| Compound | Symmetry | Case | Method | Remark | Density of states N(E) averaged over approximately E_F ± 0.2 eV [states/eV per atom] |
|---|---|---|---|---|---|
| AlB2-type yttrium diboride | - | (101̄1) facet, 20.5 Å thick layer | HSE12 | - | 0.197 |
| Ti3Ru | Cmcm | (010) surface, 8.8 Å film | DFT-r2SCAN | - | 0.970 |
| hexagonal PbYbLi | P6̄m2 | (112̄0) facet, 9.7 Å thick layer | r²SCAN+rVV10 | doubtful | 4.794 |
| tetragonal Fe₄MoHf₅ | P4/mmm | (110) facet, 4.4 Å thick layer | DFT-r2SCAN | - | 1.032 |